Calculations on Ag2HgSiTeS3 [Cm] with DD-RSH-CAM with spin-orbit coupling yield a calculated VBM–CBM gap of 1.32 eV.

With GGA-PBEsol, we obtain for Ti3MoC3 [Cmcm] an atomic volume of 11.0 Å^3/atom.